diamond cubic Si (Fd-3m), Ag on Si's site, charge +1, no free-carrier scattering, 1e20 defects/cm³ / r²SCAN + T-matrix and Boltzmann transport (remark: this method missed its lab check on dopants that give free carriers; rough, as its electronic state depends on the k-points; sensitive to a small gap between the defect's levels) / mean phonon-defect scattering rate from the mass change alone (1 THz) 0.25 ns⁻¹ / mean phonon-defect scattering rate from the mass change alone (1.5 THz) 1.6 ns⁻¹ / mean phonon-defect scattering rate from the mass change alone (2 THz) 8.4 ns⁻¹ / mean phonon-defect scattering rate from the mass change alone (3 THz) 240 ns⁻¹ / mean phonon-defect scattering rate from the mass change alone (4 THz) 93 ns⁻¹ / mean phonon-defect scattering rate from the mass change alone (6 THz) 57 ns⁻¹
chlorine-covered germanium (111) surface, reaction SiH4(g) + Cl* → H* + SiH3Cl(g) (exchange with a surface group; the two bonds swap partners) at a surface Ge atom, 1.25 nm² surface cell / r²SCAN+rVV10 / zero-point correction to the activation barrier (from the adsorbed state) -0.01 eV / zero-point correction to the transition-state energy (relative to the separated reactants) 0.01 eV / zero-point correction to the adsorption energy before reaction 0.03 eV / zero-point correction to the reaction energy (from the separated reactants to the separated products) 0.03 eV
single gas-phase pair of neutral He and Cr atoms, lowest-lying state found, unrestricted orbitals / scalar-relativistic Hartree-Fock (remark: unlike r2SCAN's) / net number of unpaired spins (0.2 Å apart) 4 / net number of unpaired spins (0.25 Å apart) 0.00 / net number of unpaired spins (0.3 Å apart) 0.00 / net number of unpaired spins (0.35 Å apart) 0.00 / net number of unpaired spins (0.4 Å apart) 0.00 / net number of unpaired spins (0.6 Å apart) 4
hydroxylated m-HfO2(-111) surface (OH coverage: 2.3 nm⁻² terminal, 2.3 nm⁻² bridging), band of the bend of OH bonded to two Hf (the lower in wavenumber of 2 such; 2 modes per cell) at the reacting site before the step OH* + EtSH → SEt* + H2O, cell area 1.3 nm² / DFT (PBEsol) (remark: not checked against measurements; rough, from few k-points) / infrared intensity (per cell, summed over both in-plane directions) 270 km/mol